Computed values

r2SCAN+SOC run on PdGe2 (Cmce) finished: density of states within about 0.4 eV of the Fermi level = 0.335 states/eV per atom
GGA-PBEsol run on LuLa6Se8 (Fm-3m) finished: density of states within about 0.4 eV of the Fermi level = 0.484 states/eV per atom, shear modulus (Hill average) = 34.81 GPa, Young's modulus (Hill average) = 88.90 GPa, elastic constant C11 = 163.8 GPa, elastic constant C12 = 17.72 GPa, elastic constant C44 = 20.13 GPa
GGA-PBEsol run on Co6Nb6Ta (R-3m) finished: density of states within about 0.4 eV of the Fermi level = 1.060 states/eV per atom
BEEF-vdW run on GaVCu2O4 (P-6m2) finished: density of states within about 0.4 eV of the Fermi level = 0.312 states/eV per atom, spin polarisation near the Fermi level = 97.86 %, largest spin moment on one atom = 1.807 μB
GGA-PBEsol run on Ni3Ir8 (C2/m), under 7.5 GPa finished: density of states within about 0.4 eV of the Fermi level = 1.141 states/eV per atom
GGA-PBEsol run on Sc7Ge2Te2 (Imm2), ε_[001] = +1.5%, uniaxial finished: density of states within about 0.4 eV of the Fermi level = 1.010 states/eV per atom, energy relative to the unstrained cell = 1.025 meV/atom, uniaxial stress, positive in tension = 1.250 GPa
rev-vdW-DF2 run on BGa2Sb3As6 (P3m1) finished: density of states within about 0.4 eV of the Fermi level = 0.301 states/eV per atom
r2SCAN meta-GGA run on FeZr4N2 (Cmcm), spins antiparallel between neighbouring (001) planes finished: density of states within about 0.4 eV of the Fermi level = 0.482 states/eV per atom
DFT-LDA run on BaFePtO6 (P-31c), no spin finished: density of states within about 0.4 eV of the Fermi level = 0.799 states/eV per atom
r2SCAN meta-GGA run on NiAg9Ta2 (P4/mmm) (remark: doubtful) finished: density of states within about 0.4 eV of the Fermi level = 0.774 states/eV per atom
HSE06 hybrid DFT run on Fe3Ir5 (P2/m) finished: density of states within about 0.4 eV of the Fermi level = 0.523 states/eV per atom, largest spin moment on one atom = 3.526 μB
r2SCAN meta-GGA run on Be8HfNb3 (Fmmm) finished: density of states within about 0.4 eV of the Fermi level = 0.374 states/eV per atom
MS1 run on Al2MnGe (Cmcm), ferromagnetic finished: density of states within about 0.4 eV of the Fermi level = 0.262 states/eV per atom, spin polarisation near the Fermi level = 23.54 %, largest spin moment on one atom = 1.022 μB
vdW-DF3-opt1 run on ReMoW2Se8 (Imm2), (010) biaxial strain, ε = +2% finished: density of states within about 0.4 eV of the Fermi level = 0.283 states/eV per atom
GGA-PBEsol run on GaB2As3 (P63mc), +1% biaxial strain in the (0001) plane, other dimensions held finished: density of states within about 0.4 eV of the Fermi level = 0.101 states/eV per atom, energy relative to the unstrained cell = 2.465 meV/atom, mean in-plane stress, positive in tension = 2.438 GPa
DFT-LDA run on Co4MnTe6 (R-3), (0001) biaxial strain, ε = -3% (remark: not the ground state) finished: density of states within about 0.4 eV of the Fermi level = 0.802 states/eV per atom, spin polarisation near the Fermi level = -7.44 %, largest spin moment on one atom = 3.190 μB
HSE06 hybrid DFT run on IrMn (P4/mmm) finished: density of states within about 0.4 eV of the Fermi level = 0.759 states/eV per atom, spin polarisation near the Fermi level = -5.92 %, shear modulus (Hill average) = 83.82 GPa, Young's modulus (Hill average) = 217.5 GPa, largest spin moment on one atom = 4.203 μB, Poisson's ratio (Hill average) = 0.297
TPSS run on NiCoAs (Pnma) finished: density of states within about 0.4 eV of the Fermi level = 0.630 states/eV per atom
r2SCAN meta-GGA run on WSi2 (Pnma) finished: density of states within about 0.4 eV of the Fermi level = 0.093 states/eV per atom
HSE06+D3(BJ) run on Ta2Nb2S5Se3 (P3m1), under 3 GPa finished: density of states within about 0.4 eV of the Fermi level = 0.393 states/eV per atom
rVV10 run on NbSn4S6Se4 (P3m1), +3.6% shear strain between [11-20] and [1-100] finished: density of states within about 0.4 eV of the Fermi level = 0.231 states/eV per atom, energy relative to the unstrained cell = 3.938 meV/atom, shear stress = 1.435 GPa
OFR2 run on MoTiSi6C8 (R3m) finished: density of states within about 0.4 eV of the Fermi level = 0.151 states/eV per atom
M11-L run on Fe3MnN4 (Fmm2) finished: density of states within about 0.4 eV of the Fermi level = 0.493 states/eV per atom
HISS run on CoZrSi (Pnma), +3% biaxial strain in (100), no Poisson relaxation finished: density of states within about 0.4 eV of the Fermi level = 0.429 states/eV per atom, energy relative to the unstrained cell = 34.11 meV/atom, mean in-plane stress, positive in tension = 11.83 GPa
rev-vdW-DF2 run on Mo2Nb2S5Se3 (P3m1), under 3 GPa finished: density of states within about 0.4 eV of the Fermi level = 0.497 states/eV per atom
HSE06 hybrid DFT run on Cu4LiPt7 (Pmm2), using the Ni7LiCu4 cell parameters finished: density of states within about 0.4 eV of the Fermi level = 0.337 states/eV per atom
DFT-LDA run on Al3Zr5 (I4/mcm) finished: density of states within about 0.4 eV of the Fermi level = 1.131 states/eV per atom
HSE06+D3(BJ) run on Nb2BiTe3 (P-3m1) finished: density of states within about 0.4 eV of the Fermi level = 0.636 states/eV per atom
r2SCAN+D3(BJ) run on VWS3Se (P3m1), at 8 GPa finished: density of states within about 0.4 eV of the Fermi level = 0.193 states/eV per atom, spin polarisation near the Fermi level = -49.19 %, largest spin moment on one atom = 0.845 μB
GGA-PBEsol run on Ir7CoRu4 (C2), ε_[010] = -1.2%, uniaxial finished: density of states within about 0.4 eV of the Fermi level = 0.965 states/eV per atom, energy relative to the unstrained cell = 3.810 meV/atom, uniaxial stress, positive in tension = -7.738 GPa
optPBE-vdW run on Al5NiAgBa (C2/m), ε_[010] = -1.5%, uniaxial finished: density of states within about 0.4 eV of the Fermi level = 0.329 states/eV per atom
HSE06 hybrid DFT run on Hf3ScC2Te2 (P-3m1), P-3m1 atomic arrangement with 17% mixed pairs finished: density of states within about 0.4 eV of the Fermi level = 0.246 states/eV per atom